DFT results

DFT (r2SCAN) gives ordered CuGa0.5Al0.5Se2 (I-4) a rms displacement at 298 K (Se, c) of 0.095 Å and a rms displacement at 298 K (Se, perpendicular to c) of 0.094 Å.